rev-vdW-DF2 run on bare rutile TiO2(110), ordered monolayer of the thiol C2H6S (R-SH → RS* + H*, R = ethyl, H* on a surface anion), 5.23 molecules per nm², 2 per cell (remark: not checked against measurements; sensitive to the slab's thickness; not every molecule is bonded to the surface; protons moved, so the layer isn't quite the equation's product) finished: average reaction energy per adsorbate (uncoated surface and gas as reference, negative = favourable) = -0.76 eV, reaction energy per unit area relative to the uncoated surface and gas-phase molecules (negative = favorable) = -3.9 eV/nm²
r2SCAN on HSE06 geometries run on wurtzite GaN (P63mc), Sc on Ga's site next to a vacancy of Ga, charge -2, spin 1/2, about C1 symmetry, nucleus: Ga with 4 N at 1.92 to 1.95 Å, 1.93 Å from the atom with the most spin finished: ⁶⁹Ga nuclear quadrupole coupling eQV_zz/h = -13.5 MHz, spin density integrated over the atom's Voronoi cell = -0.005 electrons
r²SCAN run on a-InGaZnO (In:Ga:Zn = 5:1:6), Zn atom (neighbours O at 1.92, 1.97, 1.97 and 2.04 Å; nearest metal Zn at 2.67 Å; 3.81 Å from the defect) at interstitial H (charge +1; as a hydroxyl; nearest metals Ga at 2.4 Å, In at 2.6 Å, Zn at 2.9 Å, In at 3.1 Å and In at 3.2 Å) (remark: such values missed their lab check; a learned potential made the glass) finished: ⁶⁷Zn quadrupole coupling C_Q (eQV_zz/h) = 22.4 MHz, quadrupolar asymmetry parameter ηQ = 0.70
LAK on r2SCAN geometries run on a-GaZnO (Ga:Zn = 2:1), Ga atom (bonded to 5 O; 3.78 Å from the defect) at interstitial H (charge -1; as a hydroxyl; nearest metals Zn at 2.3 Å, Ga at 2.5 Å, Ga at 3.1 Å, Zn at 3.4 Å and Ga at 3.4 Å) (remark: such values missed their lab check; a learned potential made the glass; metals trap two of the electrons) finished: quadrupole interaction constant C_Q of the ⁷¹Ga nucleus = -10.8 MHz
ωB97M-V/SMD//B3LYP-D4 run on the intermediate in the aqueous oxidation of the Si-Ge bond of Si(GeH3)(SiH3)(OH)-GeH3 (a cluster model of SiGe) by H2O2, 3 further explicit waters, etchant at 1 mol/L, multistep oxidation; at this point: adduct finished: Si(central)–Ge(leaving) Wiberg index = 0.74, q_IAO(central Si) = 0.77 e, net atomic charge of the leaving Ge from IAO population analysis = 0.00 e
transition-state theory on r2SCAN+rVV10 with PBEsol's prefactor run on lone Fe adatom at a square-microfaceted A step on Pd(111) (remark: this method missed its lab check on barriers; the adatom is metastable, as it's lower once it enters or rearranges the surface; the slab's magnetism may be an artefact) finished: step-down hop rate per path at 25 °C = 0.29 s⁻¹, step-down hop rate per path at 100 °C = 120 s⁻¹, step-down hop rate per path at 250 °C = 110000 s⁻¹, step-down hop rate per path at 400 °C = 5.1e+06 s⁻¹
HSE06 on r2SCAN geometries run on a-InGaO (In:Ga = 1:2), O atom (neighbours Ga at 1.84 Å (which has 4 O), Ga at 1.90 Å (5 O), Ga at 1.98 Å (5 O); 2.42 Å from the defect) at an O vacancy with two H 3.5 and 4.1 Å away (charge 0; as two H on metals; the missing O was bonded to 1 In and 2 Ga; the metals nearest to the vacant site are Ga at 2.0 Å, In at 2.0 Å, Ga at 2.3 Å, In at 3.0 Å and In at 3.5 Å) (remark: such values missed their lab check; a learned potential made the glass) finished: nuclear quadrupole coupling constant C_Q of ¹⁷O = 5.19 MHz, quadrupolar asymmetry parameter ηQ = 0.47
r2SCAN + transition-state theory with a kT/h prefactor run on V_O near the interfaces of a HfO2/SiO2 bilayer on Si(110), 0.5 Å into the amorphous SiO2 from interface 1, the upper (110) face of Si against SiO2, total charge +1, reaction: among the atoms of Si-H-Si, a step that breaks Si-H and forms Si-Si and O-H (remark: one path at one site in one model; a more direct path may be much lower; more than one step, with one saddle converged; the products have a lower arrangement; not checked against measurements) finished: common logarithm of the zero-point-corrected back-reaction rate in s⁻¹ at 125 °C = 0.3, common logarithm of the zero-point-corrected back-reaction rate in s⁻¹ at 400 °C = 5.7
PBEsol ΔSCF on r2SCAN+rVV10 geometries run on bare monoclinic HfO2(001), surface Hf atom (bonded to 5 O, and to Cl of the adsorbate; 1.2 Å below the adsorbate-free surface's top heavy atom; one of 2 alike) beside reacted AlCl3 (split into AlCl2 (on Hf and O) and Cl (on Hf)), coverage 0.95 per nm² (remark: its lab check passed, but had no case like this; the surface is metastable, as it has a lower form; its calibration, in a metal, may not carry over; other products may be lower; less sure for a transition metal in a compound) finished: Hf 4f7/2 core ionization energy (relative to the vacuum level of the surface with no adsorbate, calibrated using one experimental peak) = 21.86 eV
DD-PBE0 on HSE06 geometries run on bixbyite In2O3 (Ia-3), Al on In's site next to Ga on In's site, charge +1, spin 1/2, on the In site with 6 O at a mean 2.18 Å and the In site with 6 O at a mean 2.19 Å, about C1 symmetry, nucleus: Ga with 5 O at 1.91 to 2.06 Å, part of the defect, 2.71 Å from the atom with the most spin finished: spin density integrated over the atom's Voronoi cell = -0.007 electrons
r²SCAN run on Ta (Im-3m), S trapped at a vacancy, vacancies in equilibrium, under 1 bar each of H2S and H2, if no compound forms (remark: not checked against measurements) finished: log₁₀ solubility of S (S/host atomic ratio) at 100 °C = -4.8, log₁₀ solubility of S (S/host atomic ratio) at 400 °C = -3.3, log₁₀ solubility of S (S/host atomic ratio) at 800 °C = -2.4
DFT-LDA run on a bilayer of GaSe-type GaInS2 (S-In-Ga-S from the bottom) on GaSe-type GaInS2 (S-Ga-In-S from the bottom) sliding from AbbA BaaB to AbbA CbbC stacking, sites lettered from the bottom, anions in capitals (remark: not checked against measurements; the LDA lacks long-range dispersion) finished: interlayer binding energy (in AbbA BaaB stacking) = 9.07 meV/Å²
rev-vdW-DF2 on r2SCAN+rVV10 geometries run on InGaZnO4 glass, reaction Ga-O + NH3 → Ga-NH2 + H-O of one molecule with one Ga-O bond, at one 1.85 Å bond selected for low product energy, attacked Ga coordinated by 5 O, leaving O by 1 Ga and 2 In, its other bonds at 97° and 150° to the breaking bond (remark: not checked against measurements; a learned potential made the glass; other bonds change too; the search is unsure in glasses with a metal; includes a lasting rearrangement of the glass) finished: ΔE(free molecule + empty glass → pre-reaction complex) = 0.03 eV
B3LYP-D4/C-PCM run on Si–N bond scission by aqueous HF/H3PO4 in the SiN_x model cluster Si(NH2)2(OH)-NH2, 3 additional explicit water molecules, 1 M preassociated etchant, associative pathway (remark: this method missed its lab check; ωB97M-V's Si-N barriers are far below those from measured etch rates) finished: Gibbs free energy increase at 25 °C between the two points that define the ωB97M-V barrier = 36.1 kJ mol⁻¹
TASK run on near-interfacial V_O defect containing 2 added H atoms, a-ZrO2 on a-Al2O3, 0.1 Å deep in a-Al2O3, measured from interface 1 (remark: one site in one model; the passivant doesn't stay bonded at the defect; the defect moves or rebonds away from this site; its depth differs with its charge; the same calculation in HSE06 missed its lab check) finished: +4/0 CTL referenced to the VBM of amorphous ZrO2 = 2.88 eV
optB86b-vdW run on 6-layer stack of MoS2 in AbA BcB AbA BcB CaC BcB stacking, sites labeled bottom to top, uppercase for anions and lowercase for cations (remark: not checked against measurements) finished: VB edge position relative to E_vac on the upper side = -5.483 eV, CB edge position vs. top vacuum level = -4.542 eV
transition-state theory with Eckart tunneling on PW6B95-D3(BJ)//ωB97X-D3(BJ) run on gas-phase ligand exchange MoCp2Cl2 + BH3 → MoHCp2Cl + BH2Cl (remark: not checked against measurements) finished: log₁₀ of the second-order rate constant (cm³ molecule⁻¹ s⁻¹) in the infinite-pressure limit at 100 °C = -19.2, log₁₀ of the second-order rate constant (cm³ molecule⁻¹ s⁻¹) in the infinite-pressure limit at 200 °C = -18.1, log₁₀ of the second-order rate constant (cm³ molecule⁻¹ s⁻¹) in the infinite-pressure limit at 300 °C = -17.3, log₁₀ of the second-order rate constant (cm³ molecule⁻¹ s⁻¹) in the infinite-pressure limit at 400 °C = -16.8
transition-state theory on HSE06-D3(BJ)//r2SCAN+rVV10 run on α-cristobalite SiO2(101) with 4.9 single silanols per nm², reaction O-TaCl4* + AlEt3 → O-TaEtCl3* + AlEt2Cl (ligand swap with a co-reactant; following O-H* + TaCl5 → O-TaCl4* + HCl; the grafted Ta is bonded to one O and one OH of the surface), 1.63 nm² cell (remark: not checked against measurements; a lower path may exist; the products lie above the transition state) finished: log10[k(100 °C)/s⁻¹], starting from the adsorbed state = 7.6, log10[k(200 °C)/s⁻¹], starting from the adsorbed state = 8.6, log10[k(300 °C)/s⁻¹], starting from the adsorbed state = 9.3, log10[k(400 °C)/s⁻¹], starting from the adsorbed state = 9.7
DD-PBE0 on HSE06 geometries run on zircon-type O4SiZr, La_Zr, charge +1, spin 1, about C1 symmetry, nucleus: O with 1 Si at 1.65 Å and 1 Zr at 2.11 Å, with the most spin (remark: the defect's images may have set the spin's place) finished: isotropic part of the ¹⁷O hyperfine tensor = -29.0 MHz, ¹⁷O anisotropic hfi parameter (A∥ − a)/2 = -45.5 MHz, ¹⁷O quadrupole coupling constant = -9.27 MHz, spin density integrated over the atom's Voronoi cell = 0.558 electrons
r²SCAN run on wurtzite AlN (No. 186), Re_Al, net spin moment: 4 μB for charge 0, 5 μB for charge -1, metastable defect configuration for charge 0 (remark: such values missed their lab check) finished: PL band width W(0 K) for hole capture by the -1 state = 0.45 eV
r2SCAN on r2SCAN+rVV10 geometries run on 2H-MoSe2 (space group P63/mmc) with P replacing 1% of the Se atoms (3.2×10²⁰ cm⁻³), bulk layered material, ordered neutral dopants, lattice constants fixed at pristine r2SCAN+rVV10 values, SOC neglected (remark: the same calculation in HSE06 missed its lab check) finished: calculated shift in bandgap energy from the undoped to the doped crystal (host-like band edges) = -0.047 eV
HSE run on 2H-S2W, nearest-neighbor Ta_W–N_S pair, 2H polytype, at the measured lattice, charge -1, Cs symmetry, local vibrational mode: the 3rd highest of 4 finished: harmonic vibrational wavenumber = 571 cm^-1
rev-vdW-DF2 run on bare iridium (111) substrate, band of the antisymmetric Si-C stretch of CH3 bonded to Si (mixed with the rock of CH3 bonded to Si; 2 modes per cell) at the reacting site before the step Cl* + SiMe3* → SiMe3Cl (earlier: SiMe3Cl dissociates at its bond to Cl), supercell cross-section 1.0 nm² finished: bond length averaged over the stretching bonds = 1.891 Å
RPBE on rescaled r2SCAN geometries run on Al (No. 225), substitutional-interstitial Ru-N pair (Ru on the Al site), 108-atom host supercell (remark: not checked against measurements; may not be converged with the k-mesh; only an order of magnitude, with no vibrational entropy) finished: log₁₀ Keq for the pairing reaction X + Y ⇌ XY at 100 °C (dilute limit, concentrations normalized per host atom) = 1.4, log₁₀ Keq for the pairing reaction X + Y ⇌ XY at 400 °C (dilute limit, concentrations normalized per host atom) = 1.2
r²SCAN run on a-GaZnO (Ga:Zn = 1:1), Zn atom (bonded to 4 O at 1.94 to 2.10 Å), defect-free, melt-quenched sample 7 (remark: such values missed their lab check; a learned potential made the glass) finished: ⁶⁷Zn quadrupole coupling C_Q (eQV_zz/h) = 11.4 MHz, quadrupolar asymmetry parameter ηQ = 0.68
r²SCAN run on hexagonal La2O3 (No. 164), nearest-neighbor H_i–Hf_La pair, charge 0, at a 4-fold site of O, Cs symmetry, local vibrational mode: the 4th highest of 5, mostly of atoms other than the defect's H finished: fractional contribution to the kinetic energy of the mode from one oxygen atom located 2.65 Å from the defect hydrogen = 0.29, fraction of the mode's kinetic energy on a nearby O atom (largest contribution among 3 such atoms) = 0.09, fractional contribution of a nearby oxygen atom to the kinetic energy of the mode (2nd highest of 3 such contributions) = 0.09, modal KE fraction (nearby O, 3rd highest value of 3) = 0.09
HSE06 ΔSCF run on m-HfO2(001) on a-SiO2, O atom (bonded to 2 Si at 1.62 to 1.65 Å with an angle of 109°; 5.3 Å from the defect's centre; 2.0 Å into the amorphous SiO2 from the interface) at an O vacancy (charge 0; 6.2 Å into the amorphous SiO2 from the interface) in a stack (remark: atoms' shifts narrowly missed their lab check; one small model of the interface; includes this model's interface dipole) finished: EB(O 1s) − mean EB(O 1s, interior of defect-free monoclinic HfO2) = 1.58 eV
rev-vdW-DF2//r2SCAN+rVV10 run on bare InAs(110), neutral N atom on As's site, periodic surface cell, 1.57 nm² (remark: r2SCAN+rVV10 missed its lab check) finished: segregation energy from the sixth atomic layer to the top atomic layer, negative if favourable = 0.18 eV, 6th-to-2nd-layer segregation energy, negative when segregation is favoured = -0.16 eV, segregation energy from the sixth atomic layer to the third atomic layer, negative if favourable = 0.10 eV, energy of the atom in the fourth layer relative to the sixth layer = -0.03 eV
r2SCAN on HSE06 geometries run on HfZrO4 (Pc), La on Hf's site next to Y on Hf's site, polar orthorhombic phase, Hf and Zr in alternate (001) planes, charge -1, spin 1/2, about C1 symmetry, nucleus: Y with 8 O at 2.15 to 2.94 Å, part of the defect, 2.22 Å from the atom with the most spin (remark: this charge is never the stable one; the isotropic part lacks core polarization) finished: isotropic HFCC of ⁸⁹Y = 6.35 MHz, axial component b of the ⁸⁹Y hyperfine tensor (where A∥ = a + 2b) = -0.50 MHz
GGA-PBEsol run on perovskite cell of 8 SrTiO3 units with 4 of its strontium atoms replaced by barium, one quasi-random cell, (110) film at -2% biaxial strain, space group Ama2, pseudocubic axes a ≤ b (remark: not checked against measurements; for one orientation of the dopants; omits the quantum motion that keeps real SrTiO3 non-polar; includes local shifts around the defects) finished: average polar shift of Ti in the a direction = 0.087 Å, average polar displacement of Ti along b = 0.087 Å, average c-axis polar displacement of titanium atoms = 0.000 Å
r2SCAN+rVV10 run on polar orthorhombic (Pca21) HfO2 with La on 6.25% of the cation sites and Ta on 6.25% of the cation sites, (001)-oriented film at 0% biaxial strain, single Hf28La2Ta2O64 special quasirandom structure finished: average polar anion displacement relative to the fluorite structure = 0.279 Å
RPBE//rev-vdW-DF2 run on the reaction CH3C(CH2)2NH2* → CH3C(CH)(CH2)NH2* + H* on Pt(111) finished: activation energy (Ea) relative to the adsorbed reactant state = 1.41 eV